Task: estimate the r2SCAN result for orthorhombic W2Co3Al [Cmmm] ((001)-plane biaxial strain: -2.4%) (remark: without LO-TO splitting).
Answer: highest Γ-point phonon frequency 463 cm-1